First-principles data

crystal & theory & remark & result \\
\hline
one Cu atom on free-standing monolayer 1H-MoS2 with one Mo vacancy & rev-vdW-DF2 on r²SCAN+rVV10 geometries & the same calculation in r2SCAN+rVV10 missed its lab check & binding energy (at its deepest site, against the free atom, positive if bound) 4.65 eV; energy relative to an adatom on the pristine sheet (at its deepest site) -3.29 eV \\
one K atom on ideal, vacancy-free freestanding monolayer graphene & HSE06+rVV10 on r²SCAN+rVV10 geometries & the same calculation in r2SCAN+rVV10 missed its lab check & binding energy (at its deepest site, against the free atom, positive if bound) 1.33 eV; energy relative to the free atom (at the transition state for passing through) 15.57 eV \\